Computed values

BEEF-vdW gives a neutral Nb-on-Ni antisite (site 5 of 5) in NbCrNi14 (space group P4/mmm) (32-atom cell) an electronic DOS in a window of about ±0.4 eV centered on the Fermi energy of 1.301 states/eV per atom, a spin polarization around the Fermi energy of 4.06 % and a maximum spin magnetic moment on a single atom of 1.759 Bohr magnetons. r2SCAN gives Li2ThTl2S4 (space group C2/m) a theoretical largest spacing between adjacent energy levels near the Fermi level of 2.328 eV and a theoretical gap between the highest occupied and lowest unoccupied levels of 2.328 eV. PBEsol predicts that a neutral Sb vacancy (site 2 of 7) in GaAl6Sb7 (space group R3m) (42-atom cell, from the pure elements) (remark: doubtful) has a formation energy E_f of 3.27 eV. PBEsol predicts that W_Cu^{×} in W2CoPt4Cu (space group #123) (32-atom supercell, elemental reference states) has a formation energy E_f of -1.73 eV. r2SCAN-L gives Si2CSn (space group Ama2) a formation energy per atom of 0.49 eV per atom. r2SCAN+SOC gives Ta2Nb5 (space group R-3m) a volume per atom of 18.0 Å^3/atom. r2SCAN predicts that V_Si^{×} (site 2 of 3) in La2Pt3AgSi4 (space group #115) (40-atom supercell) has an electronic DOS in a window of about ±0.4 eV centered on the Fermi energy of 0.448 states/eV per atom. PBEsol gives Pd_Sn in chalcopyrite-type ZnSnP2 (site fraction 1/8) (remark: doubtful) a substitution energy of 1.10 eV.